First-principles data

[DFT (r2SCAN)] trigonal bismuth monotelluride in P-3m1, trigonal: bandwidth of hyperbolic dispersion = 0.00 eV, chroma C* = 2, L* colour parameter = 89, CIELAB a* = -2, b* value = -2, planar-surface α_s = 33 %
[DFT (r2SCAN)] monoclinic DyNaO2 in C2/c, monoclinic: density ρ = 6.66 g/cm^3, decomposition energy ΔE_d (compound minus competing phases) = -122 meV/atom
[r2SCAN+rVV10] trigonal BiAs2Te3 in P-3m1, trigonal: volume = 29.2 Å^3/atom
[rev-vdW-DF2] rhombohedral SbSiTe3 in R-3, rhombohedral: density ρ = 5.49 g/cm^3, decomposition energy ΔE_d (compound minus competing phases) = -29 meV/atom
[DFT (r2SCAN)] Ca2Sb2O7 in Imma, (110) surface: E_surf = 1.34 J m-2
[r2SCAN+rVV10, from the optical spectrum] orthorhombic NiMo12Si3 in Pmmm, orthorhombic: intraband plasma energy ħω_p = 3.76 eV
[G0W0@r2SCAN (with r2SCAN's spin-orbit coupling added)] rhombohedral indium gallium zinc oxide in R3m, rhombohedral: calculated spin-orbit-corrected G0W0 minimum direct gap = 3.45 eV, calculated direct QP gap minus fundamental QP gap (G_0W_0, SOC included) = 0.00 eV
[DFT (r2SCAN)] tetragonal InCuSiTe4 in I-4, tetragonal: net magnetization = 0.00 μ_B/atom
[hybrid DFT (HSE06)] monoclinic lutetium oxyhydroxide in P2_1/m, monoclinic: formation energy = -2.71 eV per atom
[r2SCANh] monoclinic Ti2In2O7 in C2/m, monoclinic: low-frequency dielectric constant = 12.9
[PBE0] zinc telluride: calculated minimum direct energy gap = 2.78 eV, density ρ = 5.53 g/cm^3, decomposition energy ΔE_d (compound minus competing phases) = -425 meV/atom [experimental value: band gap = 2.2 eV (cubic, 298 K), density = 5.64 g/cm³ (zincblende)]
[r2SCAN+rVV10] (110)-oriented tetragonal BiGa2P surface in I-42d, tetragonal: E_surf = 0.70 J m-2